Calculated properties

formula, space group, case, method, electron affinity (EA) [eV]
half-Heusler yttrium platinum antimonide (311), -, "Pt-terminated, with Sb beneath, from the bulk band edges", r2SCAN, 4.0
Zn3V4P6O24 (01-1), P-1, "terminated by 2 O, with P, VO2, PO, 2 O, V, PO2, ZnO and O beneath, from the bulk band edges", r2SCAN+U, 5.1